Computed values

Within r2SCAN+rVV10, initially bare Au(111), after adsorbing 10.3 Cl per nm² (0.87 nm² cell) (remark: a rebuilt layer, which a real surface needn't reach) is found to have an average Bader charge before modification on lifted surface Au bonded to 4 added Cl of -0.04 e and a mean q_Bader(Au) after modification, lifted surface Au bonded to 4 added Cl atoms of 0.84 e.
Within r2SCAN, an O atom (bonded to 1 In, 2 Ga and 1 Zn; 2.82 Å from the defect) at an O vacancy (charge +2; the missing O was bonded to 2 In and 1 Zn; nearest metals In at 2.3 Å, Zn at 2.6 Å, Zn at 2.8 Å, In at 2.9 Å and Zn at 3.2 Å) in amorphous indium gallium zinc oxide with an atomic ratio of In:Ga:Zn = 2:1:2 (remark: not checked against measurements; a learned potential made the glass; without the cell's charged background, about 0.2 eV higher per unit of positive charge; with the core hole its sign may differ) is found to have an initial-state O 1s core-level binding energy shift relative to the O average in the defect-free film of 0.70 eV and an O 1s binding energy shift in the initial-state approximation, relative to the same atom without the defect of 0.15 eV.